DFT results

A pair made of an Al-for-La substitution and an Y-for-La substitution in hexagonal La2O3 (P-3m1) (charge -1, spin 1/2, about Cs symmetry, nucleus: La with 7 O at 2.36 to 2.72 Å, 6.96 Å from the atom with the most spin) was studied in PBEsol on HSE06 geometries (remark: the isotropic part lacks core polarization), where its isotropic hyperfine constant a_iso of ¹³⁹La equals 12.6 MHz and its anisotropic ¹³⁹La hyperfine coupling constant b (A∥ = a + 2b) equals -0.34 MHz.